DFT results

alpha-quartz silicon(IV) oxide, H in an interstitial position next to N incorporated on the O sublattice, μ_tot(q = +1) = 1 μB, μ_tot(q = 0) = 0 μB / HISS (remark: such values missed their lab check) / photon energy of vertical emission on electron capture at charge +1, if radiative: 5.58 eV / vertical optical transition energy for electron ionization at q = 0: 8.53 eV / vertical optical emission energy, defect to valence band, charge 0 before capture: 0.44 eV / vertical valence-band-to-defect transition energy, initial charge +1: 3.39 eV
HfZrO4 (Pc), vacancy of O next to a vacancy of Zr, on the O site with 2 Hf + 1 Zr neighbours at a mean 2.11 Å, net spin 0 μB at charge +2 and 1 μB at charge +1, in a metastable form at charge +2 / DFT-r2SCAN (remark: a lower electronic state was found; one charge would lose its carrier to a band; such energies were too low in their lab check) / photon energy of vertical emission on electron capture at charge +2, if radiative: 3.12 eV
AlN (aluminium nitride), Co incorporated on the Al sublattice, μ_tot(q = +1) = 5 μB, μ_tot(q = 0) = 4 μB / DFT-HSE06 (remark: such energies were too low in their lab check) / photon energy of vertical emission on electron capture at charge +1, if radiative: 4.48 eV / vertical optical transition energy for electron ionization at q = 0: 5.55 eV / vertical valence-band-to-defect transition energy, initial charge +1: 1.12 eV
monoclinic hafnium(IV) oxide, La incorporated on the Hf sublattice next to C incorporated on the O sublattice, at the O site with 3 Hf neighbors (average distance 2.08 Å), spin moment 1 μB in the +2 charge state and 2 μB in the +1 charge state, with the +1 charge state in a metastable structure / DFT-HSE06 (remark: it has rearranged away from the named sites; one charge is never the lowest (negative U); such energies were too low in their lab check) / photon energy of vertical emission on electron capture at charge +2, if radiative: 0.66 eV / vertical optical transition energy for electron ionization at q = +1: 2.77 eV